Relaxed structures from a DFT study of the reaction Ni(CH2CHCH2)(Cp)* → Ni(CH2CHCH2)* + (Cp)* on Ni-terminated δ-Ni2Si(100) (axes b < a < c) precovered with 4.8 I per nm²

They can include metastable forms and reference structures, such as a clean host or a free molecule. Learned potentials proposed many of the starting structures, and made any amorphous part.

A slab (I5Ni48Si24), relaxed in rev-vdW-DF2 with the first 32 atoms held:
77
Lattice="10.2355 0 0 -0.551 10.2207 0 0 0 27.5" pbc="T T F"
Ni 0.311 1.679 6
Ni 7.85 4.234 6
Ni 5.154 6.789 6
Ni 2.457 9.344 6
Ni 4.737 0.949 6.646
Ni 2.041 3.504 6.646
Ni 9.58 6.059 6.646
Ni 6.883 8.614 6.646
Si 9.008 0.055 6.872
Si 6.311 2.61 6.872
Si 3.615 5.165 6.872
Si 0.918 7.72 6.872
Si 2.542 1.332 7.232
Si -0.155 3.887 7.232
Si 7.384 6.443 7.232
Si 4.687 8.998 7.232
Ni 8.507 2.226 7.459
Ni 5.81 4.782 7.459
Ni 3.114 7.337 7.459
Ni 0.417 9.892 7.459
Ni 6.777 0.401 8.104
Ni 4.081 2.956 8.104
Ni 1.384 5.511 8.104
Ni 8.923 8.067 8.104
Ni 0.762 2.154 8.508
Ni 8.3 4.709 8.508
Ni 5.604 7.264 8.508
Ni 2.907 9.819 8.508
Ni 9.268 0.329 9.154
Ni 6.571 2.884 9.154
Ni 3.874 5.439 9.154
Ni 1.178 7.994 9.154
Si 9.824 6.321 9.248
Si 5.002 1.224 9.324
Si 2.305 3.779 9.305
Si 7.139 8.894 9.326
Si 3.36 7.594 9.725
Si 0.669 10.15 9.731
Si 8.751 2.464 9.778
Si 6.025 5.037 9.782
Ni 2.786 1.594 9.893
Ni 0.095 4.132 9.873
Ni 7.614 6.705 9.906
Ni 4.937 9.261 9.912
Ni 7.24 0.86 10.621
Ni 4.464 3.405 10.604
Ni 1.882 5.953 10.621
Ni 9.35 8.581 10.581
Ni 2.509 9.374 10.971
Ni 0.314 1.587 11.111
Ni 7.848 4.209 11.075
Ni 5.076 6.853 11.107
Ni 9.54 5.984 11.442
Ni 1.994 3.5 11.536
Ni 4.717 0.939 11.556
Ni 6.871 8.615 11.578
Si 0.84 7.632 11.809
Si 6.266 2.582 12.019
Si 9.999 3.798 12.131
Si 3.531 5.167 12.108
Si 8.454 10.155 12.148
Si 2.481 1.304 12.157
Ni 5.746 4.765 12.244
Si 7.301 6.417 12.181
Si 4.71 8.978 12.213
Ni 8.474 2.165 12.437
Ni 3.009 7.406 12.494
Ni 0.499 9.768 12.496
Ni 8.902 7.893 12.926
Ni 6.7 0.367 13.095
Ni 3.951 2.871 13.053
Ni 1.138 5.435 13.053
I 1.913 8.726 14.464
I 9.356 6.161 14.713
I 8.788 1.238 14.809
I 5.04 1.312 14.795
I 2.349 3.977 14.788
